DFT results

compound, space group, system, method, result
Mg₈TiSn₇N₁₆, "R3̄m, rhombohedral", -, r2SCAN meta-GGA, density 6.10 g/cm³; energy above competing phases 83 meV/atom; cohesive energy 4.23 eV/atom
Be₂SiO₄, "P4̄2m, tetragonal", temperature: 300, r2SCAN meta-GGA, lattice thermal conductivity in its best direction at 300 K by the Boltzmann equation in r2SCAN 126.14 W/(m K); mean lattice thermal conductivity with one isotope of each element at 300 K by the Boltzmann equation in r2SCAN 94.28 W/(m K); share of the heat-carrying phonons' scattering that is by four-phonon collisions at 300 K by the Boltzmann equation in r2SCAN 1.9 %; free path beyond which half of the heat is carried at 300 K by the Boltzmann equation in r2SCAN 79.2 nm; lattice thermal conductivity along a at 300 K by the Boltzmann equation in r2SCAN 76.03 W/(m K); lattice thermal conductivity along b at 300 K by the Boltzmann equation in r2SCAN 76.03 W/(m K)
Be₂GeSiN₄, "Pmn2₁, orthorhombic", -, DD-RSH-CAM with spin-orbit coupling, calculated band gap 6.64 eV
Cu3Au3Ta2Te8, R3m, -, HSE06 hybrid DFT, calculated band gap 1.65 eV
NbAl5, R-3c, -, r2SCAN meta-GGA, bulk modulus 118 GPa
MgHf(BO₃)₂, "R3̄, rhombohedral", -, r2SCAN meta-GGA, density 5.43 g/cm³; energy above competing phases 5 meV/atom; cohesive energy 6.82 eV/atom
ZrTa₂C₂, "Immm, orthorhombic", -, r2SCAN meta-GGA, energy of formation -0.77 eV per atom
MgSc3Ti9N14, R3, -, r2SCAN meta-GGA, bulk modulus 245 GPa
scheelite-type RbTcO₄, -, -, r2SCAN meta-GGA, energy of formation -1.85 eV per atom
Ca₂Hf₃O₈, "C2/m, monoclinic", (100) slab, r2SCAN meta-GGA, surface energy 0.83 J/m²
RbLi₂I₂Br, "Imm2, orthorhombic", -, r2SCAN meta-GGA, net moment 0.00 μB per atom
Co₁₇Al₁₅, "Fm3̄m, cubic", gap: HSE06, "r2SCAN, with independent particles", thickness for an optical density of 3 at 193 nm 53 nm; film's refractive index n at 193 nm 2.33; film's extinction coefficient k at 193 nm 1.96
CdZnSiSe₄, "I4̄, tetragonal", -, r2SCAN meta-GGA, density 4.97 g/cm³; energy above competing phases 12 meV/atom; cohesive energy 3.15 eV/atom
Be₇SiN₆, "Pmm2, orthorhombic", temperature: 300, HSE06 hybrid DFT, lattice thermal conductivity in its best direction at 300 K by the Boltzmann equation in HSE06 60.15 W/(m K); mean lattice thermal conductivity with one isotope of each element at 300 K by the Boltzmann equation in HSE06 43.81 W/(m K); share of the heat-carrying phonons' scattering that is by four-phonon collisions at 300 K by the Boltzmann equation in HSE06 4.0 %; free path beyond which half of the heat is carried at 300 K by the Boltzmann equation in HSE06 57.9 nm; lattice thermal conductivity along a at 300 K by the Boltzmann equation in HSE06 60.15 W/(m K); lattice thermal conductivity along b at 300 K by the Boltzmann equation in HSE06 40.03 W/(m K)
PdGeO₄, "P2/m, monoclinic", -, r2SCAN meta-GGA, density 6.75 g/cm³; energy above competing phases 38 meV/atom; cohesive energy 4.29 eV/atom
Ba2CuWO6, C2/m, -, r2SCAN+U, density 7.35 g/cm³; energy above competing phases 30 meV/atom